Relaxed structures from a DFT study of Mn substituting for Si at the coincidence interface of B20 CoSi(001) with O-terminated α-quartz SiO2(0001)

They can include metastable forms and reference structures, such as a clean host or a free molecule. Learned potentials proposed many of the starting structures, and made any amorphous part.

A slab (Co81MnO84Si115, net moment 21.1 μB), relaxed in r2SCAN with the first 53 atoms held:
281
Lattice="8.7644 0 0 -4.3822 17.5288 0 0 0 35.24" pbc="T T F"
Si 1.779 1.91 15.223
Si 1.935 6.838 15.227
Si 5.923 9.866 15.174
Si 1.665 12.05 15.224
Si -2.712 14.77 15.237
Si 5.79 0.029 15.268
Si 5.902 5.007 15.296
O 5.599 11.293 15.894
O 2.257 5.487 15.989
O 2.32 0.68 16.086
O -2.026 13.551 16.119
O 5.605 1.396 16.151
O 0.958 2.953 16.174
O -3.425 15.816 16.23
O 1.158 16.252 16.186
O 5.63 6.295 16.271
O 6.083 8.739 16.335
O 1.351 13.187 16.349
O 1.503 8 16.36
O 1.635 10.843 16.373
O 6.093 3.86 16.478
Si -2.283 12.115 17.011
Si 5.41 2.585 17.376
Si 5.689 7.503 17.513
Co 2.191 9.478 17.699
Si 1.246 11.928 17.727
Si 1.324 3.064 17.773
Si 1.353 16.142 17.834
Si -3.097 16.15 17.826
Co 2.169 0.791 17.932
Co 6.529 5.221 17.875
Co 2.159 5.287 17.875
Si 1.224 7.343 17.906
Co -2.199 9.685 18.043
Co 2.145 14.01 18.05
Co 6.538 0.801 18.093
Co -2.212 14.024 18.121
Si -0.047 0.686 18.599
Si -0.047 5.081 18.567
Si -0.059 9.455 18.641
Si 4.325 13.792 18.649
Co 3.506 2.916 18.703
Si 4.292 5.077 18.677
Si 4.324 9.534 18.676
Co -0.844 11.763 18.687
Si 4.316 0.619 18.761
Co 7.871 2.94 18.836
Co -0.959 7.318 18.767
Co 3.523 7.393 18.766
Si -0.055 13.936 18.759
Co 3.342 11.687 18.855
Co -0.933 16.084 18.909
Co 3.48 16.097 18.883
O 3.844 3.493 6.539
O -0.761 5.774 6.506
O 3.688 8.13 6.613
O -0.452 11.108 6.56
O -0.422 16.081 6.578
O 7.132 1.28 6.736
O 3.517 12.855 6.785
O 6.389 2.269 7.765
O 1.084 4.45 7.754
O 1.144 9.532 7.796
O 1.078 14.442 7.927
O 2.399 15.055 7.934
O 2.385 5.03 8.033
Si -0.186 5.535 7.995
Si 3.529 3.787 8.102
Si 3.528 8.801 8.074
O 2.452 10.098 8.08
Si -0.078 10.659 8.062
Si 3.463 13.76 8.116
Si -0.104 15.627 8.09
Si 7.645 1.368 8.272
O 4.846 14.479 8.541
O 0.295 2.005 8.62
O 4.862 9.471 8.681
O 0.428 6.816 8.759
O -1.318 9.954 8.81
O 2.89 2.535 8.914
O 4.755 4.42 8.939
O 7.412 4.911 8.925
O -1.338 14.921 8.851
O 0.465 11.817 9.045
O 0.447 16.809 9.047
O 3.001 7.642 9.075
O 7.362 0.178 9.312
O 2.982 12.824 9.346
Si -2.717 14.598 9.608
Si 1.507 2.199 9.674
Si 6.139 9.566 9.654
Si 6.113 4.528 9.798
Si 1.614 7.198 9.774
Si 1.658 12.226 10.039
Si 1.664 17.111 10.05
O 6.433 8.152 10.387
O -2.515 13.218 10.43
O 1.643 0.834 10.505
O 6.429 3.109 10.527
O 1.172 3.403 10.698
O 1.103 8.453 10.656
O -3.091 15.75 10.678
O 1.902 5.969 10.781
O 5.809 10.653 10.812
O 2.121 15.771 10.825
O 2.119 10.932 10.893
O 5.868 5.642 10.953
O 5.533 0.69 11.116
O 1.071 13.337 11.069
Si -2.841 12.091 11.521
Si -2.987 17.125 11.496
Si 1.47 4.675 11.629
Si 6.082 7.117 11.563
Si 1.504 9.65 11.636
Si 5.976 2.117 11.725
Si 1.542 14.668 11.846
O 4.726 7.603 12.307
O 4.546 12.438 12.306
O 0.098 4.947 12.445
O 0.124 10.057 12.366
O 4.402 17.29 12.359
O 4.724 2.751 12.509
O -1.7 17.09 12.472
O -1.663 12.013 12.648
O 0.266 15.278 12.61
O 7.231 1.901 12.729
O 2.686 4.42 12.658
O -1.491 7.056 12.675
O 2.612 9.192 12.711
O 2.713 14.295 12.901
Si 8.178 0.8 13.449
Si 3.836 8.405 13.373
Si -0.64 11.015 13.387
Si -0.653 16.328 13.415
Si 3.777 3.597 13.491
Si -0.54 6.012 13.469
Si 3.829 13.286 13.468
O 0.698 1.523 14.086
O 0.285 17.455 14.109
O 0.655 6.792 14.222
O 4.75 9.493 14.163
O 0.441 11.906 14.205
O 4.722 4.651 14.302
O 4.94 14.138 14.267
O -1.427 10.051 14.433
O 3.054 2.632 14.542
O 3.242 7.378 14.456
O 3.068 12.245 14.478
O -1.493 15.451 14.475
O 7.267 0.055 14.585
O 7.304 5.21 14.552
Co 1.251 2.034 20.026
Si 6.479 4.249 20.014
Si 2.146 4.28 20.02
Co 5.619 6.391 20.035
Si 2.138 8.647 20.03
Co 1.223 10.747 19.994
Co 5.622 2.052 20.088
Co 1.257 6.413 20.053
Si 6.479 8.623 20.067
Co 5.625 10.804 20.118
Si -2.288 12.989 20.095
Si 2.11 13.035 20.113
Co -3.168 15.182 20.118
Si -2.279 17.415 20.116
Si 2.131 17.415 20.125
Co 1.239 15.19 20.167
Si 3.477 2.075 20.883
Si 7.874 2.077 20.907
Si -0.891 6.433 20.86
Si 3.49 6.445 20.878
Si -0.91 10.831 20.86
Si 3.488 10.822 20.913
Si 3.489 15.206 20.945
Co 0.024 4.195 20.962
Co 4.374 4.192 20.957
Co 0.007 8.583 20.972
Co 4.388 8.577 20.981
Co 0.01 12.944 20.997
Co 4.36 12.95 21.032
Si -0.916 15.203 20.965
Co 0.006 17.353 21.039
Co 4.377 17.36 21.03
Co 2.184 5.118 22.23
Co 6.561 5.115 22.194
Co -2.197 9.5 22.223
Co 2.179 9.517 22.214
Co 2.165 0.765 22.253
Co 6.565 0.756 22.26
Si 1.305 2.892 22.303
Si 5.674 2.893 22.3
Si 1.313 7.247 22.274
Si 5.691 7.244 22.282
Si 1.289 11.629 22.314
Si 5.704 11.644 22.328
Co -2.217 13.878 22.266
Co 2.191 13.883 22.276
Si -3.095 16.021 22.335
Si 1.296 16.032 22.365
Si -0.073 5.083 23.093
Si 4.314 5.067 23.11
Co -0.941 7.318 23.124
Co 3.452 7.289 23.142
Si 4.324 9.448 23.117
Si -0.08 9.464 23.113
Si -0.075 13.838 23.128
Si -0.085 0.699 23.159
Si 4.278 0.688 23.172
Co 3.434 2.929 23.186
Co 7.801 2.956 23.156
Co -0.93 11.679 23.184
Co 3.416 11.705 23.182
Si 4.324 13.832 23.164
Co -0.973 16.101 23.176
Co 3.421 16.079 23.202
Co 5.599 2.016 24.415
Co 1.245 6.378 24.408
Co 5.636 6.374 24.428
Co 1.287 10.719 24.427
Co 5.645 10.762 24.448
Co 1.23 2.011 24.451
Si 2.131 4.256 24.5
Si 6.507 4.256 24.541
Si 2.157 8.583 24.459
Si 6.541 8.626 24.508
Co 1.292 15.129 24.463
Co -3.157 15.153 24.482
Si -2.236 12.995 24.562
Si 2.141 12.961 24.629
Si -2.297 17.369 24.59
Si 2.092 17.394 24.596
Si -0.931 15.15 25.199
Si 3.464 2.044 25.332
Si 7.849 2.12 25.302
Si -0.872 6.471 25.297
Co 0.025 8.584 25.307
Co 4.414 8.581 25.301
Si 3.514 10.817 25.346
Co -0.03 13.036 25.323
Co 0.004 4.238 25.361
Co 4.359 4.213 25.363
Si 3.566 6.459 25.386
Si -0.776 10.861 25.436
Co 4.408 12.946 25.381
Si 3.516 15.112 25.399
Co 4.293 17.38 25.356
Co -0.039 17.335 25.452
Co 2.216 9.431 26.545
Co 6.474 1.013 26.649
Co 2.156 5.196 26.569
Co 6.621 5.188 26.614
Co -2.171 9.53 26.59
Co 2.105 0.722 26.681
Si 1.238 2.855 26.753
Co 2.148 13.722 26.834
Co -2.211 13.915 26.765
Co 2.193 16.284 26.78
Si 1.27 7.293 26.851
Si 5.647 7.278 26.933
Co 1.121 11.481 26.887
Si 5.734 11.628 26.914
Si 5.617 3.089 26.971
Co 0.207 15.152 27.092
Co -3.931 16.006 27.319
Co 3.357 2.938 27.433
Co -0.903 7.378 27.443
Si -1.659 16.238 27.398
Si -0.159 0.791 27.455
Si 4.346 0.883 27.487
Co 7.877 3.025 27.51
Co 3.455 7.453 27.478
Si -0.039 9.492 27.534
Si 4.404 9.511 27.487
Co 3.474 11.592 27.471
Si -0.029 5.213 27.578
Si -0.283 13.03 27.613
Si 4.417 13.645 27.614
Mn 4.375 5.195 27.848
Si 2.852 15.205 28.601
Si 1.951 4.233 28.691
Si 2.055 10.302 28.741

A slab (Co81MnO84Si115, net moment 21.9 μB), relaxed in r2SCAN with the first 53 atoms held:
281
Lattice="8.7644 0 0 -4.3822 17.5288 0 0 0 35.24" pbc="T T F"
Si 1.779 1.91 15.223
Si 1.935 6.838 15.227
Si 5.923 9.866 15.174
Si 1.665 12.05 15.224
Si -2.712 14.77 15.237
Si 5.79 0.029 15.268
Si 5.902 5.007 15.296
O 5.599 11.293 15.894
O 2.257 5.487 15.989
O 2.32 0.68 16.086
O -2.026 13.551 16.119
O 5.605 1.396 16.151
O 0.958 2.953 16.174
O -3.425 15.816 16.23
O 1.158 16.252 16.186
O 5.63 6.295 16.271
O 6.083 8.739 16.335
O 1.351 13.187 16.349
O 1.503 8 16.36
O 1.635 10.843 16.373
O 6.093 3.86 16.478
Si -2.283 12.115 17.011
Si 5.41 2.585 17.376
Si 5.689 7.503 17.513
Co 2.191 9.478 17.699
Si 1.246 11.928 17.727
Si 1.324 3.064 17.773
Si 1.353 16.142 17.834
Si -3.097 16.15 17.826
Co 2.169 0.791 17.932
Co 6.529 5.221 17.875
Co 2.159 5.287 17.875
Si 1.224 7.343 17.906
Co -2.199 9.685 18.043
Co 2.145 14.01 18.05
Co 6.538 0.801 18.093
Co -2.212 14.024 18.121
Si -0.047 0.686 18.599
Si -0.047 5.081 18.567
Si -0.059 9.455 18.641
Si 4.325 13.792 18.649
Co 3.506 2.916 18.703
Si 4.292 5.077 18.677
Si 4.324 9.534 18.676
Co -0.844 11.763 18.687
Si 4.316 0.619 18.761
Co 7.871 2.94 18.836
Co -0.959 7.318 18.767
Co 3.523 7.393 18.766
Si -0.055 13.936 18.759
Co 3.342 11.687 18.855
Co -0.933 16.084 18.909
Co 3.48 16.097 18.883
O 3.845 3.493 6.537
O -0.759 5.771 6.503
O 3.69 8.121 6.611
O -0.446 11.122 6.561
O -0.39 16.171 6.606
O 7.131 1.285 6.724
O 3.472 12.95 6.712
O 6.385 2.272 7.752
O 1.08 4.445 7.755
O 1.139 9.524 7.783
O 2.357 15.031 7.896
O 2.381 5.024 8.035
Si -0.189 5.531 7.994
O 1.041 14.419 8.018
Si 3.525 3.781 8.1
Si 3.524 8.79 8.071
O 2.447 10.086 8.076
Si -0.08 10.651 8.059
Si 3.443 13.761 8.105
Si -0.115 15.638 8.1
Si 7.636 1.365 8.263
O 4.83 14.461 8.54
O 0.285 1.997 8.621
O 4.854 9.468 8.68
O 0.424 6.81 8.759
O -1.326 9.94 8.792
O -1.36 14.914 8.826
O 2.883 2.528 8.907
O 4.75 4.412 8.941
O 7.407 4.908 8.922
O 2.999 7.632 9.074
O 0.457 11.796 9.057
O 0.417 16.817 9.072
O 7.342 0.173 9.296
O 2.977 12.817 9.332
Si 6.136 9.561 9.648
Si -2.729 14.596 9.6
Si 1.5 2.198 9.671
Si 6.11 4.524 9.797
Si 1.61 7.197 9.773
Si 1.657 12.222 10.036
Si 1.653 17.112 10.054
O 6.428 8.149 10.384
O -2.519 13.223 10.432
O 1.638 0.84 10.512
O 6.429 3.106 10.527
O 1.101 8.461 10.644
O 1.169 3.409 10.687
O -3.099 15.755 10.661
O 1.894 5.975 10.79
O 5.814 10.654 10.803
O 2.117 15.767 10.815
O 2.127 10.934 10.896
O 5.866 5.638 10.952
O 5.539 0.689 11.129
O 1.072 13.333 11.068
Si -2.838 12.089 11.518
Si -2.987 17.122 11.492
Si 1.47 4.673 11.628
Si 6.084 7.112 11.561
Si 1.509 9.65 11.632
Si 5.983 2.118 11.73
Si 1.545 14.665 11.841
O 4.734 7.595 12.315
O 4.552 12.428 12.31
O 0.132 10.053 12.37
O 4.405 17.282 12.362
O 4.734 2.751 12.518
O 0.102 4.935 12.454
O -1.696 17.078 12.461
O 2.692 4.414 12.648
O -1.656 12.009 12.641
O 0.275 15.274 12.615
O 7.242 1.904 12.728
O -1.482 7.051 12.665
O 2.619 9.182 12.701
O 2.723 14.293 12.89
Si 8.181 0.797 13.449
Si 3.84 8.401 13.373
Si -0.637 11.013 13.386
Si -0.65 16.325 13.413
Si 3.779 3.597 13.492
Si -0.538 6.008 13.468
Si 3.832 13.284 13.465
O 0.701 1.519 14.086
O 0.283 17.454 14.11
O 0.656 6.791 14.221
O 4.749 9.493 14.164
O 0.44 11.907 14.206
O 4.72 4.654 14.304
O 4.941 14.137 14.267
O -1.428 10.051 14.431
O 3.054 2.634 14.542
O 3.242 7.378 14.458
O 3.066 12.247 14.476
O -1.493 15.45 14.474
O 7.266 0.055 14.584
O 7.303 5.211 14.551
Co 1.252 2.035 20.023
Si 6.475 4.248 20.008
Si 2.145 4.279 20.019
Co 5.617 6.394 20.035
Si 2.136 8.648 20.032
Co 1.222 10.748 19.996
Co 5.62 2.05 20.086
Co 1.252 6.408 20.056
Si 6.479 8.625 20.068
Co 5.626 10.804 20.119
Si -2.287 12.989 20.096
Si 2.111 13.035 20.116
Co -3.166 15.183 20.117
Si -2.28 17.415 20.115
Si 2.131 17.414 20.125
Co 1.24 15.189 20.169
Si 3.476 2.075 20.885
Si 7.874 2.071 20.901
Co 4.371 4.195 20.947
Si -0.895 6.438 20.861
Si 3.488 6.448 20.878
Si -0.911 10.832 20.866
Si 3.488 10.824 20.915
Si 3.492 15.204 20.945
Co 0.021 4.19 20.968
Co 0.005 8.585 20.975
Co 4.384 8.58 20.979
Co 0.011 12.943 21
Co 4.362 12.948 21.034
Si -0.914 15.203 20.966
Co 0.011 17.352 21.041
Co 4.375 17.358 21.029
Co 2.164 0.76 22.249
Co 2.173 5.118 22.221
Co 6.561 5.113 22.182
Co -2.203 9.498 22.228
Co 2.178 9.522 22.215
Co 6.571 0.762 22.267
Si 1.307 2.885 22.303
Si 5.664 2.891 22.289
Si 5.69 7.248 22.28
Si 1.306 7.252 22.275
Si 1.289 11.631 22.321
Si 5.709 11.643 22.333
Co -2.211 13.877 22.266
Co 2.196 13.882 22.279
Si -3.089 16.021 22.334
Si 1.299 16.031 22.368
Si -0.076 5.088 23.088
Si 4.304 5.07 23.093
Co -0.947 7.314 23.132
Co 3.444 7.304 23.137
Si 4.324 9.446 23.123
Si -0.088 9.467 23.119
Si -0.071 13.838 23.129
Si -0.072 0.694 23.161
Si 4.27 0.691 23.17
Co 3.434 2.93 23.172
Co 7.788 2.952 23.152
Co -0.926 11.674 23.194
Co 3.422 11.704 23.189
Si 4.33 13.83 23.169
Co -0.97 16.106 23.179
Co 3.427 16.077 23.201
Co 5.597 2.007 24.409
Co 1.242 6.386 24.415
Co 5.629 6.371 24.411
Co 1.291 10.721 24.431
Co 5.637 10.755 24.449
Co 1.236 2.016 24.453
Si 2.116 4.242 24.5
Si 6.499 4.258 24.517
Si 2.156 8.615 24.463
Si 6.526 8.62 24.515
Co 1.303 15.129 24.466
Co -3.142 15.153 24.476
Si -2.227 12.987 24.564
Si 2.15 12.962 24.634
Si -2.287 17.38 24.612
Si 2.101 17.384 24.596
Si -0.919 15.153 25.195
Si 3.465 2.07 25.343
Si 7.87 2.099 25.294
Co -0.014 4.229 25.324
Co 4.364 4.218 25.334
Si 3.517 6.438 25.319
Si -0.878 6.455 25.318
Co 4.399 8.537 25.337
Co -0.007 8.611 25.31
Co -0.029 13.036 25.311
Si 3.535 10.824 25.357
Co 4.434 12.943 25.399
Si 3.542 15.125 25.397
Co 4.309 17.382 25.358
Si -0.751 10.841 25.519
Co -0.034 17.344 25.456
Co 6.468 0.995 26.63
Co 2.153 5.165 26.593
Co 6.532 5.173 26.602
Si 1.295 7.381 26.627
Co -2.225 9.497 26.6
Co 2.269 9.465 26.582
Co 2.136 0.789 26.706
Co 1.219 11.555 26.825
Co 2.213 13.763 26.817
Co -2.184 13.933 26.75
Co 2.21 16.279 26.794
Si 1.241 2.959 26.894
Si 5.8 11.618 26.939
Si 5.612 3.072 27.002
Si 5.666 7.294 26.953
Co 0.226 15.113 27.087
Co -3.894 16.033 27.325
Si -0.133 0.83 27.438
Co 7.824 2.992 27.443
Si -1.608 16.282 27.377
Si 4.359 0.898 27.503
Co 3.42 3.014 27.468
Si 4.291 5.163 27.524
Co -0.854 7.257 27.486
Co 3.409 7.3 27.492
Si 4.395 9.431 27.532
Co 3.575 11.601 27.491
Si -0.085 5.058 27.571
Si -0.298 12.97 27.6
Si 4.475 13.653 27.632
Mn -0.038 9.573 27.805
Si 2.908 15.217 28.611
Si 1.49 6.448 28.745
Si 2.109 10.513 28.716

A slab (Co81O84Si116, net moment 18.4 μB), relaxed in r2SCAN with the first 53 atoms held:
281
Lattice="8.7644 0 0 -4.3822 17.5288 0 0 0 35.24" pbc="T T F"
Si 1.779 1.91 15.223
Si 1.935 6.838 15.227
Si 5.923 9.866 15.174
Si 1.665 12.05 15.224
Si -2.712 14.77 15.237
Si 5.79 0.029 15.268
Si 5.902 5.007 15.296
O 5.599 11.293 15.894
O 2.257 5.487 15.989
O 2.32 0.68 16.086
O -2.026 13.551 16.119
O 5.605 1.396 16.151
O 0.958 2.953 16.174
O -3.425 15.816 16.23
O 1.158 16.252 16.186
O 5.63 6.295 16.271
O 6.083 8.739 16.335
O 1.351 13.187 16.349
O 1.503 8 16.36
O 1.635 10.843 16.373
O 6.093 3.86 16.478
Si -2.283 12.115 17.011
Si 5.41 2.585 17.376
Si 5.689 7.503 17.513
Co 2.191 9.478 17.699
Si 1.246 11.928 17.727
Si 1.324 3.064 17.773
Si 1.353 16.142 17.834
Si -3.097 16.15 17.826
Co 2.169 0.791 17.932
Co 6.529 5.221 17.875
Co 2.159 5.287 17.875
Si 1.224 7.343 17.906
Co -2.199 9.685 18.043
Co 2.145 14.01 18.05
Co 6.538 0.801 18.093
Co -2.212 14.024 18.121
Si -0.047 0.686 18.599
Si -0.047 5.081 18.567
Si -0.059 9.455 18.641
Si 4.325 13.792 18.649
Co 3.506 2.916 18.703
Si 4.292 5.077 18.677
Si 4.324 9.534 18.676
Co -0.844 11.763 18.687
Si 4.316 0.619 18.761
Co 7.871 2.94 18.836
Co -0.959 7.318 18.767
Co 3.523 7.393 18.766
Si -0.055 13.936 18.759
Co 3.342 11.687 18.855
Co -0.933 16.084 18.909
Co 3.48 16.097 18.883
O 3.844 3.49 6.537
O -0.763 5.773 6.504
O 3.688 8.127 6.609
O -0.451 11.115 6.557
O -0.417 16.078 6.573
O 7.138 1.267 6.729
O 3.515 12.849 6.783
O 1.089 4.451 7.745
O 6.394 2.263 7.751
O 1.149 9.534 7.785
O 1.083 14.44 7.925
O 2.404 15.053 7.933
O 2.387 5.027 8.041
Si -0.183 5.532 7.992
Si 3.531 3.783 8.101
Si 3.531 8.798 8.07
O 2.455 10.096 8.082
Si -0.074 10.658 8.056
Si 3.466 13.757 8.114
Si -0.1 15.622 8.085
Si 7.648 1.363 8.266
O 4.852 14.47 8.533
O 0.298 1.999 8.614
O 4.866 9.467 8.675
O 0.43 6.811 8.757
O -1.314 9.948 8.802
O -1.335 14.915 8.841
O 2.892 2.53 8.911
O 4.758 4.416 8.935
O 7.415 4.906 8.921
O 0.467 11.813 9.042
O 0.447 16.805 9.044
O 3.003 7.639 9.071
O 7.36 0.179 9.31
O 2.984 12.823 9.345
Si 6.143 9.565 9.648
Si -2.714 14.6 9.602
Si 1.506 2.203 9.671
Si 6.116 4.525 9.795
Si 1.614 7.202 9.771
Si 1.657 12.228 10.037
Si 1.663 17.111 10.048
O 6.434 8.154 10.387
O -2.513 13.227 10.437
O 1.639 0.849 10.519
O 6.431 3.107 10.526
O 1.103 8.466 10.639
O 1.17 3.419 10.68
O -3.09 15.761 10.658
O 1.899 5.984 10.792
O 5.813 10.658 10.8
O 2.121 15.775 10.826
O 5.871 5.641 10.948
O 2.117 10.941 10.9
O 5.529 0.691 11.111
O 1.067 13.344 11.06
Si -2.836 12.091 11.518
Si -2.984 17.126 11.494
Si 1.473 4.679 11.626
Si 6.087 7.115 11.56
Si 1.507 9.651 11.633
Si 5.98 2.114 11.723
Si 1.545 14.668 11.844
O 4.735 7.596 12.313
O 4.554 12.428 12.311
O 0.131 10.047 12.374
O 4.409 17.278 12.365
O 4.734 2.748 12.516
O 0.104 4.938 12.453
O -1.692 17.081 12.462
O 2.694 4.413 12.645
O -1.655 12.008 12.641
O 0.274 15.273 12.62
O 7.239 1.893 12.72
O -1.482 7.052 12.667
O 2.621 9.184 12.698
O 2.72 14.288 12.891
Si 8.181 0.794 13.449
Si 3.84 8.401 13.371
Si -0.637 11.011 13.387
Si -0.649 16.326 13.415
Si 3.78 3.596 13.49
Si -0.537 6.009 13.468
Si 3.833 13.282 13.467
O 0.699 1.52 14.086
O 0.284 17.456 14.11
O 0.655 6.791 14.222
O 4.75 9.492 14.163
O 0.442 11.906 14.204
O 4.721 4.652 14.303
O 4.941 14.137 14.267
O -1.427 10.051 14.434
O 3.053 2.633 14.54
O 3.241 7.379 14.456
O 3.068 12.245 14.478
O -1.494 15.452 14.475
O 7.267 0.054 14.585
O 7.304 5.21 14.551
Co 1.252 2.032 20.022
Si 6.476 4.248 20.004
Si 2.147 4.278 20.014
Co 5.62 6.397 20.031
Si 2.137 8.65 20.03
Co 1.223 10.75 19.998
Co 5.622 2.049 20.084
Co 1.258 6.41 20.051
Si 6.482 8.629 20.069
Co 5.623 10.806 20.122
Si -2.288 12.989 20.1
Si 2.108 13.035 20.118
Co -3.168 15.18 20.122
Si -2.28 17.412 20.116
Si 2.131 17.413 20.125
Co 1.238 15.189 20.171
Si 3.478 2.073 20.882
Si 7.875 2.069 20.899
Co 4.375 4.194 20.943
Si -0.89 6.439 20.854
Si 3.492 6.448 20.873
Si -0.912 10.832 20.864
Si 3.485 10.824 20.919
Si 3.488 15.204 20.949
Co 0.023 4.188 20.958
Co 0.007 8.589 20.971
Co 4.384 8.584 20.98
Co 0.008 12.945 21.004
Co 4.358 12.949 21.041
Si -0.917 15.203 20.969
Co 0.009 17.351 21.043
Co 4.376 17.356 21.033
Co 2.184 5.112 22.21
Co 6.564 5.113 22.173
Co -2.207 9.503 22.231
Co 2.175 9.521 22.225
Co 2.165 0.759 22.252
Co 6.571 0.763 22.268
Si 1.31 2.882 22.295
Si 5.668 2.891 22.286
Si 1.314 7.249 22.261
Si 5.694 7.25 22.272
Si 1.288 11.63 22.326
Si 5.699 11.645 22.338
Co -2.221 13.878 22.274
Co 2.19 13.881 22.286
Si -3.095 16.02 22.345
Si 1.296 16.031 22.373
Co 7.791 2.952 23.143
Si -0.073 5.086 23.066
Si 4.316 5.072 23.086
Co -0.939 7.316 23.116
Co 3.452 7.303 23.127
Si 4.322 9.449 23.124
Si -0.085 9.464 23.111
Si -0.077 13.847 23.135
Si -0.075 0.696 23.166
Si 4.274 0.693 23.175
Co 3.446 2.924 23.163
Co -0.929 11.68 23.191
Co 3.412 11.702 23.207
Si 4.321 13.832 23.181
Co -0.973 16.11 23.185
Co 3.421 16.077 23.205
Co 1.238 2.026 24.449
Co 5.606 2.016 24.413
Co 1.256 6.367 24.385
Co 5.643 6.383 24.406
Si 2.128 4.232 24.467
Si 6.51 4.266 24.516
Si 2.156 8.587 24.456
Si 6.528 8.618 24.503
Co 1.279 10.707 24.457
Co 5.628 10.758 24.464
Co 1.297 15.135 24.475
Co -3.156 15.161 24.496
Si -2.245 13.005 24.571
Si 2.136 12.964 24.645
Si -2.293 17.386 24.619
Si 2.104 17.392 24.605
Si -0.932 15.162 25.204
Si 3.473 2.083 25.343
Si 7.876 2.115 25.295
Co -0.014 4.241 25.299
Co 4.387 4.225 25.332
Si 3.542 6.441 25.308
Si -0.881 6.464 25.283
Co 0.013 8.57 25.317
Co 4.402 8.556 25.349
Co -0.041 13.047 25.322
Si 3.505 10.814 25.382
Si -0.803 10.881 25.409
Co 4.402 12.937 25.415
Si 3.526 15.131 25.411
Co 4.3 17.4 25.366
Co -0.033 17.36 25.462
Co 2.175 5.125 26.54
Co 6.482 1.018 26.645
Co 6.564 5.23 26.618
Si 1.313 7.179 26.627
Co 2.212 9.398 26.575
Co -2.168 9.519 26.592
Co 2.139 0.812 26.707
Co 2.169 13.739 26.839
Co -2.2 13.932 26.778
Co 2.204 16.293 26.796
Si 1.25 2.98 26.904
Si 5.686 7.321 26.936
Co 1.114 11.495 26.891
Si 5.761 11.628 26.939
Si 5.627 3.106 27.011
Co 0.217 15.172 27.093
Co -3.909 16.047 27.334
Si -0.12 0.867 27.442
Co 7.841 3.05 27.45
Si -1.631 16.304 27.383
Si 4.364 0.91 27.507
Co 3.433 3.03 27.471
Si -0.036 5.133 27.477
Si 4.282 5.183 27.526
Co 3.435 7.355 27.5
Si 4.416 9.465 27.52
Si -0.08 9.588 27.464
Co 3.535 11.578 27.516
Co -0.772 7.385 27.553
Si -0.27 13.053 27.605
Si 4.442 13.655 27.64
Si 2.889 15.222 28.611
Si 2.016 10.499 28.722
Si 1.596 8.158 28.826
